DFT results

We ran r2SCAN+rVV10 on Sb8Te3Se2S7 [#6] and found that its mh* (harmonic average over directions) is 0.735 mₑ.
When neutral V_Hf (site 3 of 3) in NbTaHf2C4 [#12] (32 atoms per supercell) is calculated with DFT (PBE) (remark: doubtful: it relaxed to a cell whose proportions differ from the given one's by over 8%), the density of electronic states g(E) within roughly 0.4 eV on either side of the Fermi level is 0.235 states/eV per atom.
When WMo2GeSi5 [#8] is calculated with DFT (PBE), the average volume per atom is 14.0 Å3/atom.
When YB2C2 [#127] is calculated with DFT (PBEsol), the heat of formation is -0.51 eV/atom.
When undoped HfO2 (phase not stated) is measured, the band gap is 5.68 eV. We ran DFT (PBEsol) on Si_Hf in tetragonal hafnium dioxide (doped with 12.5% silicon and biaxially strained by +3% in the (001) plane) and found that its computed widest band gap in the vicinity of the Fermi level is 3.768 eV and its computed occupied-unoccupied gap is 3.768 eV.
When the (0001) surface of corundum vanadium trioxide [#167] (4.7 Å thin film) is calculated with DFT-LDA, the density of electronic states g(E) within roughly 0.2 eV on either side of the Fermi level is 0.781 states/eV per atom and the maximum local spin moment is 2.175 Bohr magnetons.
When ScInN2 [P3m1] is calculated with r2SCAN meta-GGA, the a-axis length is 3.546 Å and the lattice parameter c is 5.485 Å.
We ran DFT (PBEsol) on neutral V_Hf in tetratantalum hafnium pentacarbide (HfTa4C5) [#166] (40 atoms per supercell) and found that its density of electronic states g(E) within roughly 0.4 eV on either side of the Fermi level is 0.286 states/eV per atom.
When wurtz-stannite SnCdLi2S4 is calculated with DFT (PBEsol), the mh* (harmonic average over directions) is 0.739 mₑ.
We ran DFT-LDA on an isolated sheet of PbSnO2 [#129] (number of layers: 3) (remark: doubtful) and found that its CBM depth below vacuum is 2.77 eV.
Measurements on Mg0.5Zn0.5O (alloy) find a band gap of 4.5 eV (film, metastable solid solution). We ran PBE0@PBE on neutral Mg_Zn in ZnMgO2 [#115] (64 atoms per supercell) and found that its computed widest band gap in the vicinity of the Fermi level is 4.493 eV and its computed occupied-unoccupied gap is 4.493 eV.
We ran DFT (PBE) on neutral V_In (site 1 of 2) in Al3In2Sb5 [#8] (30-atom cell, chemical potentials of the pure elements) (remark: doubtful) and found that its formation energy E_f is 1.94 eV.
When the (001) surface of tellurium(IV) oxide (TeO2) [#96] (7.4 Å thin film) is calculated with HSE06 hybrid DFT, the CBM depth below vacuum is 2.33 eV.
When an isolated sheet of MoNbSe4 [#59] (number of layers: 2) is calculated with r2SCAN meta-GGA, the density of electronic states g(E) within roughly 0.2 eV on either side of the Fermi level is 0.565 states/eV per atom.
We ran DFT (PBEsol) on MgBe5B4O12 [P2/m] and found that its mean interatomic distance between magnesium and its 6 nearest neighbouring atoms is 2.029 Å and its mean interatomic distance between beryllium and its 6 nearest neighbouring atoms is 1.920 Å.
When the (001) surface of β-iron monoboride (6.0 Å thin film) is calculated with DFT (PBE), the magnetization M is 0.91 μ_B/atom.